Calculated properties

We ran r²SCAN on Sc4RuCu3 (space group P4/mmm) and found that its equilibrium crystal shape (ECS) elongation is 1, its degree of flatness of the equilibrium particle shape is 1.104, its Wulff-shape surface energy Σγ_hkl A_hkl/ΣA_hkl is 1.58 J m⁻², its formation energy of a 5 nm nanoparticle is -0.169 eV per atom and its sphericity of the equilibrium crystal shape is 0.95.
When Sc5Ge4 (space group Pnma, #62) is calculated with r²SCAN, the equilibrium crystal shape (ECS) elongation is 1.02, the degree of flatness of the equilibrium particle shape is 1, the Wulff area ratio A_{hkl}/A_total for the dominant form is 24 %, the Wulff-shape surface energy Σγ_hkl A_hkl/ΣA_hkl is 1.33 J m⁻², the formation energy of a 5 nm nanoparticle is -0.722 eV per atom and the sphericity of the equilibrium crystal shape is 0.96.
When Hf5Sn2C3 (space group R-3m) is calculated with r²SCAN, the equilibrium crystal shape (ECS) elongation is 1.11, the degree of flatness of the equilibrium particle shape is 1, the Wulff area ratio A_{hkl}/A_total for the dominant form is 38 %, the Wulff-shape surface energy Σγ_hkl A_hkl/ΣA_hkl is 1.90 J m⁻², the formation energy of a 5 nm nanoparticle is -0.650 eV per atom and the sphericity of the equilibrium crystal shape is 0.92.
When Li3Ga2 (space group R-3m, #166) is calculated with r2SCAN+rVV10, the equilibrium crystal shape (ECS) elongation is 1, the degree of flatness of the equilibrium particle shape is 1.047, the Wulff area ratio A_{hkl}/A_total for the dominant form is 25 %, the Wulff-shape surface energy Σγ_hkl A_hkl/ΣA_hkl is 0.90 J m⁻², the formation energy of a 5 nm nanoparticle is -0.246 eV per atom and the sphericity of the equilibrium crystal shape is 0.97.
When Mn4FeGa (space group C2/m, #12) is calculated with r²SCAN, the equilibrium crystal shape (ECS) elongation is 1.06, the degree of flatness of the equilibrium particle shape is 1, the Wulff-shape surface energy Σγ_hkl A_hkl/ΣA_hkl is 1.78 J m⁻², the formation energy of a 5 nm nanoparticle is 0.078 eV per atom and the sphericity of the equilibrium crystal shape is 0.94.
When Li5Nb7S14 (space group C2/c, #15) is calculated with r²SCAN (remark: with most of the surface rearranged), the equilibrium crystal shape (ECS) elongation is 1.05, the degree of flatness of the equilibrium particle shape is 2.343, the Wulff area ratio A_{hkl}/A_total for the dominant form is 42 %, the Wulff-shape surface energy Σγ_hkl A_hkl/ΣA_hkl is 0.86 J m⁻², the formation energy of a 5 nm nanoparticle is -1.336 eV per atom and the sphericity of the equilibrium crystal shape is 0.83.
When C40 VSi2 is calculated with r2SCAN+rVV10, the equilibrium crystal shape (ECS) elongation is 1.06, the degree of flatness of the equilibrium particle shape is 1, the Wulff area ratio A_{hkl}/A_total for the dominant form is 46 %, the Wulff-shape surface energy Σγ_hkl A_hkl/ΣA_hkl is 2.38 J m⁻², the formation energy of a 5 nm nanoparticle is -0.263 eV per atom and the sphericity of the equilibrium crystal shape is 0.96.
When AcPdSi3 (space group I4mm, #107) is calculated with r²SCAN, the equilibrium crystal shape (ECS) elongation is 1.15, the degree of flatness of the equilibrium particle shape is 1, the Wulff area ratio A_{hkl}/A_total for the dominant form is 27 %, the Wulff-shape surface energy Σγ_hkl A_hkl/ΣA_hkl is 1.11 J m⁻², the formation energy of a 5 nm nanoparticle is -0.511 eV per atom and the sphericity of the equilibrium crystal shape is 0.96.